formula; system; functional; remark; result
oxidative addition reaction Ru(C6H6) + HBr → RuH(C6H6)Br in the gas phase; -; ωB97M-V//ωB97X-D3(BJ) (ωB97X-V for some structures); "this method missed its lab check on activation energies; spin-contaminated"; activation enthalpy at 298 K (from separated reactants, singlet path) -15.7 kJ/mol
gas-phase protolysis Ni(dmap)2 + CH3OH → Ni(CH3O)(dmap) + Hdmap; Hdmap: 1-dimethylamino-2-propanol, dmap: 1-dimethylamino-2-propoxide; r2SCAN-D4//ωB97X-D3(BJ) (ωB97X-V for some structures); "the same calculation in ωB97M-V missed its lab check on activation energies; the saddle lies below the separated products"; activation enthalpy at 298 K (from separated reactants, triplet path) -29.8 kJ/mol
gas-phase oxidative addition Cu(hfac) + SiH2Cl2 → Cu(SiH2Cl)(hfac)Cl; hfac: hexafluoroacetylacetonate; PW6B95-D3(BJ)//ωB97X-D3(BJ); the same calculation in ωB97M-V missed its lab check on activation energies; activation enthalpy at 298 K (from separated reactants, triplet path) 171.9 kJ/mol
abstraction reaction Cu(dmap)2 + CH3 -> Cu(CH3N(CH3)CH2C(CH3)O)(dmap) + CH4 (gas phase); dmap: 1-dimethylamino-2-propoxide; ωB97M-V//ωB97X-D3(BJ); "this method missed its lab check on activation energies; spin-contaminated"; activation enthalpy at 298 K (from separated reactants, singlet path) 21.2 kJ/mol
the gas-phase abstraction W(CH3)6 + H → W(CH2)(CH3)5 + H2; -; PW6B95-D3(BJ)//ωB97X-D3(BJ); the same calculation in ωB97M-V missed its lab check on activation energies; activation enthalpy at 298 K (from separated reactants, doublet path) 12.5 kJ/mol
gas-phase conversion of AlCl2F to AlCl3 via protonolysis by HCl with release of HF; -; r2SCAN-D4//ωB97X-D3(BJ); "the same calculation in ωB97M-V missed its lab check on activation energies; the saddle lies below the separated products"; activation enthalpy at 298 K (from separated reactants, singlet path) -31.9 kJ/mol
gas-phase conversion of Hf(CH3O)Cl3 to Hf(CH3O)2Cl2 via protonolysis by CH3OH with release of HCl; -; PW6B95-D3(BJ)//ωB97X-D3(BJ); "the same calculation in ωB97M-V missed its lab check on activation energies; the saddle lies below the separated products"; activation enthalpy at 298 K (from separated reactants, singlet path) 8.2 kJ/mol
gas-phase abstraction Rh(MeCp)(chd) + F → Rh(cyclo[CH2CHCHCHCHCH])(MeCp) + HF; chd: 1,3-cyclohexadiene; ωB97M-V//ωB97X-D3(BJ); this method missed its lab check on activation energies; activation enthalpy at 298 K (from separated reactants, doublet path) -157.1 kJ/mol
the gas-phase silylation Ti(CH3)2Cp2 + Si2H6 → Ti(SiH3)(CH3)Cp2 + SiH3CH3; -; r2SCAN-D4//ωB97X-D3(BJ); "not checked against measurements; part of the path wasn't followed, so the barrier may be higher"; activation enthalpy at 298 K (from separated reactants, singlet path) 183.2 kJ/mol
gas-phase conversion of VOCl3 to VO(HCOO)Cl2 via protonolysis by HCOOH with release of HCl; -; PBE0-D3(BJ)//ωB97X-D3(BJ); "the same calculation in ωB97M-V missed its lab check on activation energies; the saddle lies below the separated products"; activation enthalpy at 298 K (from separated reactants, singlet path) 23.7 kJ/mol
gas-phase conversion of TaF5 to Ta(CH3CH2O)F4 via protonolysis by CH3CH2OH with release of HF; -; r2SCAN-D4//ωB97X-D3(BJ); "the same calculation in ωB97M-V missed its lab check on activation energies; the saddle lies below the separated products"; activation enthalpy at 298 K (from separated reactants, singlet path) -21.0 kJ/mol
the gas-phase protolysis Zn(C2H5)2 + (CH3)3CNH2 → Zn((CH3)3CNH)(C2H5) + C2H6; -; PW6B95-D3(BJ)//ωB97X-D3(BJ); the same calculation in ωB97M-V missed its lab check on activation energies; activation enthalpy at 298 K (from separated reactants, singlet path) 91.5 kJ/mol